Computed values

Crystal & Space group & Case & Method & Remark & Result \\
\hline
H out-diffusion at the Al/Sc-terminated Al$_3$Sc(111) surface & - & 1.1 H atoms/nm², from the most stable subsurface site within 2.15 Å of the surface to the most stable surface site, tunneling neglected & BEEF-vdW + harmonic transition-state theory on rescaled rev-vdW-DF2 geometries and vibrations & not checked against measurements; almost no barrier, so only a formal rate & log10 of the rate coefficient in 1/s at 200 °C 13.0; log10 of the rate coefficient in 1/s at 300 °C 13.1; log10 of the rate coefficient in 1/s at 400 °C 13.1 \\
Co & P6$_3$/mmc & unsupported (0001) film with a thickness of 1.78 nm, made, thickness of 9 atomic planes & r2SCAN on rescaled PBEsol geometries & - & DOS at E$_F$ 0.764 states/(eV atom) \\
aqueous conversion of [CeCl(OH)(H2O)6]²⁺ (dodecahedral, singlet) to [CeCl(OH)(H2O)5]²⁺ (capped trigonal prismatic, singlet) & - & stoichiometry completed with H₂O(l) & LC-ωPBE-D3(BJ)/SMD//B3LYP-D4 with no outer waters & not checked against measurements & standard Gibbs energy change at 25 °C -0.1 kJ mol⁻¹ \\
underdense amorphous InGaZnO$_4$ of density 5.24 g/cm³ & - & In atom (neighbours O at 2.05, 2.11, 2.14, 2.16 and 2.48 Å; nearest metal Ga at 3.05 Å; 6.65 Å from the defect) at an O vacancy holding one H (charge 0; as H on metal; the missing O was bonded to 1 In, 1 Ga and 1 Zn; nearest metals Zn at 1.9 Å, In at 2.3 Å, Ga at 3.2 Å, In at 3.7 Å and In at 3.8 Å) & LAK on r2SCAN geometries & a learned potential made the glass; it may ionize in a larger cell; this form is never the stable one in HSE06 & integrated s spin density within the atom's PAW sphere 0.017 electrons; p spin population ρ$_p$ inside the atom's PAW sphere 0.002 electrons; spin-up minus spin-down d occupation in the atom's PAW sphere 0.000 electrons \\
freestanding (101)-oriented Hf$_{0.5}$Zr$_{0.5}$O$_2$ thin film 8 cation layers thick, cut from the ferroelectric orthorhombic Pca2_1 phase & - & polarization along the c axis, alternating Hf/Zr layers, coverage of 1 H$_2$O per 37 Å² on each surface & r2SCAN+rVV10 & not checked against measurements; it may have no barrier to the lower form; only metastable & average bond length in cation layer 1 from the positive polar surface 2.089 angstrom; average bond length in cation layer 2 from the positive polar surface 2.118 angstrom; average bond length in cation layer 3 from the positive polar surface 2.132 angstrom; average bond length in cation layer 4 from the positive polar surface 2.124 angstrom; average bond length in cation layer 5 from the positive polar surface 2.123 angstrom; average bond length in cation layer 6 from the positive polar surface 2.130 angstrom \\
the reaction SiCl(CH3)3* → Si(CH3)3* + Cl* on Mo(110) & - & - & harmonic transition-state theory on RPBE//rev-vdW-DF2 & the reactant is unbound in this method, so this means little & log10 of the forward rate constant in s⁻¹ at 200 °C 5.7; log10 of the forward rate constant in s⁻¹ at 300 °C 6.8; log10 of the forward rate constant in s⁻¹ at 400 °C 7.6 \\
selenium at the Σ9 (221)[1$\bar{1}$0] symmetric tilt grain boundary in fcc copper & - & Γ = 1/0.77 atoms/nm² & PBEsol & only its sign in r2SCAN was checked against measurements & Rice-Wang change in work of separation per solute atom, solute at its most stable site on either fracture surface (negative if embrittling) -1.87 eV \\
gas-phase reaction SnCl4(py) → SnCl4 + pyridine & - & py: pyridine & CCSD(T)//PBE0-D3(BJ) & not checked against measurements & bond dissociation enthalpy at 298 K 63.7 kJ mol⁻¹ \\